First-principles data

| crystal | space group | system | functional | average volume per atom [Å³ per atom] |
|---|---|---|---|---|
| orthorhombic W2VCrN4 | Pmm2, #25 | -1% uniaxial strain along [100] | MACE-MPA-0 (machine-learned potential) | 9 |